DFT results

Formula & Space group & System & Method & Result \\
\hline
Au8 Pd3 & C2/m & - & r²SCAN & unscreened Drude ħω_p 6.33 eV; lowest bare plasma energy over all polarisations 5.87 eV; energy of the lowest-lying plasmon 23.86 eV; plasmonic figure of merit −ε′/ε″ at 633 nm 0.49; absorptance averaged over the solar spectrum in the opaque limit 33 %; fraction of daylight transmitted by a 10-nm-thick film 31 % \\
Ba2 Cu6 O13 Sr2 Y2 & Fmm2 & - & r²SCAN & hole effective mass along the a axis 0.46 m_e; m$_h$* along b 0.48 m_e \\
C$_8$H$_{14}$O$_{12}$Zn & P$\bar{1}$ & - & r2SCAN+rVV10 & elastic stiffness C24 1.5 GPa; elastic stiffness C25 -1.4 GPa; elastic stiffness C26 0.8 GPa; elastic stiffness C34 11.7 GPa; elastic stiffness C35 -6.8 GPa; elastic stiffness C36 10.1 GPa \\
Se4 Y2 Yb1 & Pnma & - & HSE06 & computed band gap 1.03 eV \\
Bi3Ir3O11 & Pn-3 & 193Ir Mössbauer spectrum & r²SCAN & Ir isomer shift relative to Ir metal -0.78 mm/s \\
Pt2 S1 Se3 & P$\bar{3}$m1 & - & r2SCAN with spin–orbit coupling & energy separation of the spin-split valence bands 0.00 meV; α (VB spin splitting) 0.00 eV Å; conduction-band spin splitting 0.00 meV; coefficient α of the linear-in-k spin splitting in the conduction band 0.00 eV Å \\
C$_8$H$_{12}$CuN$_6$O$_8$ & P2$_1$/c & - & r2SCAN+rVV10 & n(Cu 3d) per atom summed over filled states 9.2; centre of gravity of the occupied Cu 3d states with respect to the top of the valence band -1.93 eV; n(C 2p) per atom summed over filled states 2.6; centre of gravity of the occupied C 2p states with respect to the top of the valence band -5.52 eV; n(O 2p) per atom summed over filled states 4.6; centre of gravity of the occupied O 2p states with respect to the top of the valence band -3.53 eV \\
Ru1 Sb1 Y1 & Pnma & - & r²SCAN & electronic density of states N(E$_F$) with SO coupling 0.37 per eV per atom \\
LaCm$_4$N$_5$ & I4 & - & r²SCAN & d$_{NN}$(Cm–N) 2.40 angstrom; NN La–N separation 2.53 angstrom \\
Ni3 S2 Sb2 & I2$_1$3 & - & r²SCAN & Bader partial charge averaged over Ni sites 0.17 e; Bader partial charge averaged over Sb sites 0.40 e; Bader partial charge averaged over S sites -0.65 e \\
VTeSe4 & C2/m & - & r2SCAN+rVV10 & Bader partial charge averaged over V sites 1.43 e; Bader partial charge averaged over Te sites 0.91 e; Bader partial charge averaged over Se sites -0.58 e \\
Ag7Nb(SO4)6 & R-3 & - & r²SCAN & principal component of the electric field gradient at the niobium site -1.82 ×10²¹ V/m²; EFG asymmetry parameter η at the Nb site 0.00; Nb quadrupolar coupling constant C$_Q$ (absolute value) 14.1 MHz; Nb NQR frequency ν$_{NQR}$ (highest line) 2.35 MHz; principal component of the electric field gradient at the sulfur site 5.38 ×10²¹ V/m²; EFG asymmetry parameter η at the S site 0.17 \\
Cu1 F6 H1 K1 & P1 & - & r²SCAN & N$_v$ at room temperature 9.8e+20 cm⁻³; valence-band separation E$_{v1}$ − E$_{v2}$ within the VBM spin channel 0.07 eV; absolute VBM↑–VBM↓ separation 0.04 eV \\
La3Cu2Ga4 & Cm & - & r²SCAN & Bader partial charge averaged over La sites 1.37 e; Bader partial charge averaged over Cu sites -0.66 e; Bader partial charge averaged over Ga sites -0.70 e \\
Ag1 P1 S4 Zn1 & Pna2$_1$ & - & r2SCAN shifted to the HSE06 gap & static index of refraction (electronic only) 2.40; high-frequency relative permittivity 5.74; refractive index n (λ = 589 nm) 2.51; Δn(λ → ∞) 0.039; birefringence Δn at 589 nm 0.049; reciprocal dispersive power 17 \\
Hf4 Mn1 & I4/m & - & r²SCAN & reflectance at 450 nm 52 %; reflectance at 550 nm 51 %; reflectance at 633 nm 50 %; reflectance at 650 nm 50 % \\